{"compound": "Fe1 Ni1 Pt2", "space_group": "C2/m", "method": "MACE-MPA-0 (machine-learned potential)", "average volume per atom [Å³/atom]": 13.8}
{"compound": "Al2 C4 Ta1 Ti5", "space_group": "P-3m1", "method": "GGA-PBEsol", "average volume per atom [Å³/atom]": 12.6}
{"compound": "Al1 Ir2 Y1 Zr1", "space_group": "I-4m2", "system": "uniaxial strain ε = -2.4% along [001]", "method": "vdW-DF-cx", "average volume per atom [Å³/atom]": 19.5}
{"compound": "kesterite Ag2ZnGeS4", "space_group": "I-4", "method": "HISS", "average volume per atom [Å³/atom]": 21.5}
{"compound": "In2AsSb", "space_group": "P-4m2", "method": "SCAN", "average volume per atom [Å³/atom]": 31.4}
{"compound": "Ga2Sc2BN5", "space_group": "Imm2", "method": "MACE-MPA-0 (machine-learned potential)", "average volume per atom [Å³/atom]": 11.4}
{"compound": "Au1 Pd2 Pt1", "space_group": "P4/mmm", "method": "r2SCAN+rVV10", "average volume per atom [Å³/atom]": 15.4}
{"compound": "S1 Sb1", "space_group": "P-3m1", "method": "rVV10", "average volume per atom [Å³/atom]": 26.4}